Simulation summary

crystal & system & theory & remark & ⁷¹Ga quadrupolar coupling constant C_Q [MHz] \\
\hline
a-InGaZnO$_4$ & Ga atom (bonded to 5 O; 3.92 Å from the defect) at an O vacancy (charge 0; the missing O was bonded to 1 Ga and 2 Zn; nearest metals Ga at 1.5 Å, Zn at 1.5 Å, Zn at 2.2 Å, Ga at 3.2 Å and Ga at 3.6 Å) & HSE06 on r2SCAN geometries & such values missed their lab check; a learned potential made the glass & 21.6 \\